HSE06 run on calcium disulfide (CaS₂) (C2/c, monoclinic) finished: mean first-shell distance at the S site = 2.096 Å
r²SCAN+rVV10 run on NbWS₅ (P2₁/m, monoclinic) finished: mean first-shell distance at the S site = 2.443 Å
r2SCAN run on Ti₃S₅ (C2/c, monoclinic) finished: mean first-shell distance at the S site = 2.444 Å
HSE06 run on Ba2SrWS6 (C2/m) finished: mean first-shell distance at the S site = 2.374 Å
r2SCAN run on LuNbS₄ (C2/c, monoclinic) finished: mean first-shell distance at the S site = 2.399 Å
PBEsol run on EuTaS₄ (C2/c, monoclinic) finished: mean first-shell distance at the S site = 2.396 Å
PBEsol run on BiSbS₃ (C2/m, monoclinic) finished: mean first-shell distance at the S site = 2.795 Å